Calculated properties

[r2SCAN] amorphous phase of In-Ga-Zn-O with 3:2:1 cation stoichiometry, O atom (bonded to 2 In and 2 Zn; 3.81 Å from the defect) at an O vacancy holding one H (charge +1; as H on metal; the missing O was bonded to 2 In, 1 Ga and 1 Zn; nearest metals In at 2.0 Å, In at 2.1 Å, Ga at 2.7 Å, Zn at 2.9 Å and Zn at 3.0 Å) (remark: not checked against measurements; a learned potential made the glass; without the cell's charged background, about 0.2 eV higher per unit of positive charge; with the core hole its sign may differ): initial-state O 1s binding-energy shift (relative to its element's mean in the defect-free film) = -0.09 eV, initial-state O 1s binding-energy shift (relative to the same atom without the defect) = 0.22 eV
[HSE06] interstitial O near the interface of amorphous Al2O3 on amorphous InGa3Zn2O8, 6.9 Å into the amorphous InGa3Zn2O8 from interface 2, bonded to 2 O at charge +2, bonded to 1 Ga + 2 In at charge -2 (remark: one site in one model; includes a wider rearrangement of the stack; the defect moves or rebonds away from this site; its depth differs with its charge; this method missed its lab check): transition level above valence band of amorphous InGa3Zn2O8 (0/-2) = 1.66 eV, transition level below conduction band of amorphous InGa3Zn2O8 (0/-2) = 1.20 eV, transition level above valence band of amorphous Al2O3 (0/-2) = 1.24 eV, transition level below conduction band of amorphous Al2O3 (0/-2) = 4.19 eV
[PBEsol (partly with r2SCAN force constants) + T-matrix and Boltzmann transport] rhombohedral indium gallium zinc oxide (R3m), Mn-for-Zn substitution (Mn_Zn), modeled as ordered, 1 x 10^20 defects per cm^3 of charge +1 and 4 unpaired spins, ignoring phonon scattering by free carriers, within the RTA at 300 K (remark: the same calculation in r2SCAN missed its lab check on dopants that give free carriers; the defect's scattering is probably a little low; leaves out scattering by the defect's spin or reorientation; the real, disordered material conducts heat much less well): phonon frequency (below which 50% of the heat is carried) = 1.6 THz, phonon mean free path (below which 50% of the heat is carried) = 200 nm
[DD-PBE0 on HSE06 geometries] α-Al2O3 (R-3c), C on Al's site next to Ge on Al's site, charge +1, spin 1/2, about C3 symmetry, nucleus: O with 1 C at 1.39 Å and 3 Al at 1.97 to 2.16 Å, 1.39 Å from the atom with the most spin, mean of 3 alike: isotropic ¹⁷O hyperfine coupling a = -15.6 MHz, axial ¹⁷O hyperfine coupling b (A∥ = a + 2b) = -13.7 MHz, quadrupole coupling eQVzz/h of ¹⁷O = -9.15 MHz, net spin on the atom (in its Voronoi cell) = 0.066 electrons
[RPBE//rev-vdW-DF2] CH3CH(CH3)OH(ads) on Ir(111) (1.9 CH3C5H4/nm² preadsorbed), supercell area of 1.61 nm² (remark: the same calculation in rev-vdW-DF2 missed its lab check on clean surfaces): adsorption energy (negative if bound) = 0.22 eV
[transition-state theory on r2SCAN+rVV10 with PBEsol's prefactor] a single Zr adatom at a B step (with a triangular microfacet) of Ru(0001) (remark: this method missed its lab check on barriers; the program warned about an electronic state; the slab's magnetism may be an artefact; the prefactor is assumed, and may be tenfold off): rate per path of descending the step by exchange (25 °C) = 13 s⁻¹, rate per path of descending the step by exchange (100 °C) = 2500 s⁻¹, rate per path of descending the step by exchange (250 °C) = 990000 s⁻¹, rate per path of descending the step by exchange (400 °C) = 2.7e+07 s⁻¹
[HISS] monoclinic ZrO2 (P21/c), Ba on Zr's site, net spin 1 μB at charge +1 and 0 μB at charge 0 (remark: the same atoms are lower as another defect; the host also self-traps holes; such values missed their lab check): vertical photoionization energy (hole release from charge +1) = 2.72 eV
[PBEsol] β-Si3N4(10-10) with NH2 and NH coverages of 4.5 and 4.5 nm⁻², band of the Si-N stretch of NH2 bonded to Hf and Si (mixed with the rock of NH2 bonded to Hf and Si; one mode per cell) at the reacting site after the step N-H* + HfCl4 → N-HfCl3* + HCl, 1.3 nm² surface cell (remark: not checked against measurements; the product may have lower forms): infrared intensity (per cell, field normal to the surface) = 4.2 km/mol
[rev-vdW-DF2] dissociation of adsorbed Si3H8 into adsorbed SiH3SiHSiH3 and H on Co/Si-terminated CoSi(100) with 8.5 preadsorbed Cl atoms per nm², supercell area of 1.17 nm² (remark: this method missed its lab check on clean surfaces' barriers; the surface itself rearranges; the layer rearranges into a higher form than its reference, and a lower one may exist; the barrier may be too low, as DFT didn't follow the whole path): reverse activation barrier from the separately adsorbed products = 1.11 eV, energy of the transition state relative to the gas-phase reactant = 0.96 eV
[r2SCAN-D4/SMD//B3LYP-D4] aqueous cleavage of the B-O bond of B(OH)F-OSi(OH)3 (a cluster model of borosilicate glass) by F⁻ with NH4⁺, reactants plus 3 explicit H2O, preformed etchant complex conc. 1 M, associative mechanism (remark: this method missed its lab check; the change with temperature is unreliable; rough, as its top isn't a saddle): log10 of the Eyring rate per bond in s⁻¹ (80 °C, 1 mol/L of preassociated etchant) = 2.5
[ωB97M-V/SMD//B3LYP-D4] aqueous oxidation of the Ge-Ge bond of Ge(OGeH3)2(GeH3)-GeH3 (a cluster model of germanium under its native oxide) by peracetic acid, stepwise oxidative pathway, 1 M etchant, 3 added explicit waters (remark: this method missed its lab check): electronic energy of the reactant complex relative to the separated reactants = -54.9 kJ/mol, electronic energy of the first transition state relative to the separated reactants (Ge-O forms and 4 H transfers) = 14.2 kJ/mol, electronic energy of the intermediate relative to the separated reactants (adduct) = -40.3 kJ/mol, electronic energy of the product complex relative to the separated reactants = -441.2 kJ/mol
[harmonic transition-state theory on rev-vdW-DF2] reaction Ti(CH3)2Cp2* → Ti(CH3)2(Cp)* + (Cp)* on Si-terminated C54-TiSi2(111) precovered with 5.5 I per nm², supercell area of 1.82 nm² (remark: this method missed its lab check on clean surfaces' barriers; DFT didn't follow the whole path; may be too fast, as any rise to the separated fragments isn't counted): log10 of the reaction probability per collision from the gas (300 °C, if the layer doesn't block it) = -12.9
[ωB97M-V//ωB97X-D3(BJ)] gas-phase decomplexation of tetrahydrofuran from Pt(CO)2(thf), thf: tetrahydrofuran (remark: not checked against measurements): bond dissociation energy at 0 K = 0.28 eV
[ωB97M-V//ωB97X-D3(BJ)] gas-phase reaction PCl2[N(SiMe3)2] → PCl2 + N(SiMe3)2, hmds: bis(trimethylsilyl)amido (remark: not checked against measurements): bond dissociation energy at 0 K = 3.72 eV
[TASK] N_O near the a-Al2O3/a-InGaZnO4 interface, 3-coordinated site (all Al) in amorphous Al2O3, 1.4 Å away from interface 2 (remark: one site in one model; includes a wider rearrangement of the stack; not converged with the cell's size; the same calculation in HSE06 missed its lab check): effective correlation energy U (charge +2) = -0.79 eV
[HSE06 on r2SCAN geometries] cubic ZnS (F-43m) with In/(In+Zn) = 6.25% (1.6×10²¹ cm⁻³), non-SOC calculation, ordered array of neutral impurities, host at its undoped r2SCAN lattice constants (remark: not checked against measurements): calculated band gap of the undoped host = 3.355 eV, calculated gap between the doped cell's filled and empty bands (at the sampled k-points) = 0.235 eV
[LDA] rutile TiO2 supercell (16 formula units) containing 1 interstitial H plus 1 Bi substituting for Ti, most stable ordering identified (P1), optimized at zero stress, undistorted rutile axes labeled so that a ≤ b (remark: the same calculation in r2SCAN+rVV10 missed its lab check; the rutile cell can't hold a distortion that may lower it; functionals disagree on how polar it is; the cell is polar, so this may be a frozen ferroelectric's response; undoped rutile TiO2 comes out much too soft): soft-mode frequency along a = 44 cm-1, soft-mode frequency along b = 51 cm-1, soft-mode frequency along c = 65 cm-1, soft-mode share of the ionic permittivity along a = 0.11, soft-mode share of the ionic permittivity along b = 0.26, soft-mode share of the ionic permittivity along c = 0.18
[r2SCAN on HSE06 geometries] C (Fd-3m), Zn on C's site, charge 0, spin 1, about C2v symmetry, nucleus: C with 4 C at 1.50 to 1.56 Å, 1.5 Å from the atom with the most spin, mean of 2 alike (remark: in a test radical the isotropic part was over 25% off the all-electron value): isotropic ¹³C hyperfine coupling a = -5.34 MHz, axial ¹³C hyperfine coupling b (A∥ = a + 2b) = 1.36 MHz
[r2SCAN on HSE06 geometries] tetragonal hafnium orthosilicate (I41/amd), Al-for-Si substitution neighboring H at an interstitial site (Al_Si–H_i), charge -1, spin 1/2, about C1 symmetry, nucleus: Hf with 8 O at 2.11 to 2.27 Å, 4.17 Å from the atom with the most spin (remark: this charge is never the stable one; the isotropic part lacks core polarization): isotropic ¹⁷⁷Hf hyperfine coupling a = 11.9 MHz, axial ¹⁷⁷Hf hyperfine coupling b (A∥ = a + 2b) = 0.83 MHz
[r2SCAN on HSE06 geometries] aluminum nitride, O-for-N substitution neighboring a Ti-for-Al substitution (O_N–Ti_Al), charge +1, spin 1/2, about Cs symmetry, nucleus: Al with 4 N at 1.87 to 1.90 Å, 3.16 Å from the atom with the most spin, mean of 2 alike (remark: the isotropic part lacks core polarization): isotropic ²⁷Al hyperfine coupling a = 13.0 MHz, axial ²⁷Al hyperfine coupling b (A∥ = a + 2b) = 1.03 MHz
[rev-vdW-DF2] α-cristobalite SiO2(101) surface with 4.9 single silanol groups per nm², band of the O-H stretch of OH bonded to Si (one mode per cell) at the reacting site after the step O-HfCl3* + glycol → O-HfCl2(OCH2CH2OH)* + HCl (earlier: HfCl4 binds at O-H and loses Cl as HCl), 1.6 nm² surface cell (remark: not checked against measurements; the product may have lower forms): infrared intensity (per cell, field normal to the surface) = 5.8 km/mol
[r2SCAN with HSE06 band edges] luzonite Ga3AlAs4 (P-43m), Er-for-Al substitution (Er_Al), alloy with ordered site occupancies, growth conditions best suited to forming the defect, μ_Er − μ_Er(elemental) = -2.62 eV, μ_Al − μ_Al(elemental) = -0.34 eV (remark: the guest's 4f shell is frozen; not checked against measurements): formation energy with Fermi level at valence band top (charge 0) = 2.22 eV, formation energy with Fermi level in mid gap = 2.22 eV
[r2SCAN] Sb-for-Si substitution at the CSL interface of tetragonal WSi2(110) and TiN(111) (N-terminated), areal solute density 1/0.71 nm⁻², commensurate 4:9 surface cells, θ = 0.2°, ε(TiN) = 1.2%, 0.4% (remark: not checked against measurements; an idealized interface, with no sites tried inside the TiN; the fracture surfaces are metastable): free-surface segregation energy from a substitutional site in bulk WSi2 (negative if bound) (solute on the TiN fracture surface) = -2.06 eV
[G0W0@ωB97X-D3(BJ)//ωB97X-D3(BJ)] gaseous Cu(hfac)2, name: bis(hexafluoroacetylacetonato)copper (remark: not checked against measurements): binding energy of occupied level 37 (counted from the highest, with levels of like energy grouped) = 18.4 eV, binding energy of occupied level 38 (counted from the highest, with levels of like energy grouped) = 18.5 eV, binding energy of occupied level 39 (counted from the highest, with levels of like energy grouped) = 18.6 eV, binding energy of occupied level 40 (counted from the highest, with levels of like energy grouped) = 18.8 eV, binding energy of occupied level 41 (counted from the highest, with levels of like energy grouped) = 19.0 eV, binding energy of occupied level 42 (counted from the highest, with levels of like energy grouped) = 19.0 eV